(0001)-oriented NbBe₃ surface [R3̄m]
functional: r²SCAN
molecular H₂ adsorption energy (DFT, r2SCAN): -0.34 eV